Simulation summary

Q: What does MS2 give for fluorite-type Sn2Pt(111) surface (15.1 Å thin film)?
A: The electron work function is 4.2 eV.